First-principles data

Formula; Case; Functional; Remark; ΔEB(Zr 3d) relative to the perfect crystal [eV]; Initial-state contribution to the Zr 3d core-level shift relative to the perfect crystal [eV]; Final-state relaxation contribution to the Zr 3d BE shift from the perfect-lattice value [eV]
baddeleyite (ZrO2); C–C defect pair (C_O–C_O), charge +2, on the O site with 3 Zr at 2.05 to 2.16 Å, atom: Zr with 5 O at 2.04 to 2.14 Å and 2 C at 2.36 to 2.38 Å, 2.4 Å from the defect; r2SCAN ΔSCF; such values missed their lab check, which had only other elements; 0.37; 0.45; -0.08